Calculated properties

When interstitial O near the interface of amorphous Al2O3 on amorphous SiO2 (2.0 Å into the amorphous Al2O3 from interface 1, bonded to 3 Al at charge +2, bonded to 4 Al at charge -2) is calculated with TASK (remark: one site in one model; the glass itself may hold the carrier; includes a wider rearrangement of the stack; the defect moves or rebonds away from this site; not converged with the cell's size; an unsure charge correction; the same calculation in HSE06 missed its lab check), the transition level above valence band of amorphous Al2O3 (+1/-2) is 0.08 eV.